DFT (PBEsol) predicts that a 5-atom nickel nucleus on clean TiN(111) (Ti-terminated) (energetically preferred flat adsorption geometry) (remark: includes a change of the slab's own moment; the slab's magnetism may be an artefact) has a minimum Ni-Ni interatomic distance in the cluster of 2.47 Å, a distance to the nearest surface Ti atom of 2.31 Å, a Bader charge transfer from the cluster to the support (positive when the cluster loses electrons) of -3.23 e, a net Hirshfeld spin moment of the cluster of 0.0 μ_B and an adhesion energy relative to the free cluster frozen in its supported geometry (positive = bound) of 16.29 eV.

LAK on r2SCAN geometries predicts that a Zn atom (neighbours O at 1.95, 1.97, 1.98 and 2.03 Å; H at 1.67 Å; nearest metal In at 3.04 Å; 1.67 Å from the defect) at interstitial H (charge 0; as H on metal; nearest metals Zn at 1.7 Å, Zn at 2.3 Å, Ga at 2.9 Å, Ga at 3.2 Å and Ga at 3.3 Å) in amorphous oxide with a metal composition of In:Ga:Zn = 3:2:1 (remark: a learned potential made the glass; the structure isn't a minimum in HSE06; the isotropic part lacks core polarization; this form is never the stable one in HSE06) has an isotropic HFCC of ⁶⁷Zn of -31.1 MHz, a principal ⁶⁷Zn hyperfine coupling constant of smallest magnitude of -2.6 MHz, a zinc-67 principal hyperfine parameter A of intermediate magnitude of -32.4 MHz and a ⁶⁷Zn HFC tensor principal value of greatest magnitude of -58.3 MHz.